DFT results

## beta-Ga2O3, pair made of Li at the Ga position and S at the O position (Li_Ga–S_O), in its lowest form at each charge
HSE results
remark: its two charges lie on unlike sites or axes; not checked against measurements
(+2/0) charge transition level above the VBM at -1.5% hydrostatic volume change: 2.411 eV
(+2/0) charge transition level above the VBM at +1.5% hydrostatic volume change: 2.498 eV
Fermi level above EV at which the stable charge state changes between +2 and 0, with -2% biaxial strain in the (001) plane: 2.499 eV
Fermi level above EV at which the stable charge state changes between +2 and 0, with +2% biaxial strain in the (001) plane: 2.298 eV
thermodynamic transition level ε(+2/0) relative to the valence band maximum, uniaxial stress along [100] giving +1% strain: 2.382 eV

## m-HfO2, pair made of S at the O position and an O-site vacancy (S_O–V_O), in its lowest form at each charge
HSE results
remark: the supercell may bias an open shell's anisotropy; its two charges lie on unlike sites or axes; not checked against measurements
(+2/+1) charge transition level above the VBM at -1.5% hydrostatic volume change: 4.215 eV
(+2/+1) charge transition level above the VBM at +1.5% hydrostatic volume change: 4.425 eV
Fermi level above EV at which the stable charge state changes between +2 and +1, with -2% biaxial strain in the (001) plane: 4.474 eV
Fermi level above EV at which the stable charge state changes between +2 and +1, with +2% biaxial strain in the (001) plane: 4.271 eV
thermodynamic transition level ε(+2/+1) relative to the valence band maximum, uniaxial stress along [100] giving -1% strain: 4.284 eV
thermodynamic transition level ε(+2/+1) relative to the valence band maximum, uniaxial stress along [100] giving +1% strain: 4.358 eV